Calculated properties

formula & symmetry & functional & remark & formation energy from the elements [eV atom⁻¹] \\
\hline
PdZn$_5$ & P$\bar{6}$2m & PBEsol & - & -0.25 \\
La$_2$NiSn$_3$ & Pmm2 & PBEsol & - & -0.66 \\
BaGa$_4$Al$_3$ & P4/mmm & vdW-DF-C09 & - & -0.28 \\
BaSrNBr & R3m & LDA & - & -1.55 \\
Cs2KInBr2Cl2 & P2/m & r2SCAN & - & -1.82 \\
CuAlSeTe & I2$_1$2$_1$2$_1$ & LDA & - & -0.44 \\
Sr2ZnCdO2Te2 & Cm & PBEsol+D3 & doubtful: it includes the strain energy of another functional's geometry & -1.54 \\
Mn$_2$RhIn & F$\bar{4}$3m & r2SCAN+rVV10 & not the ground state & -0.33 \\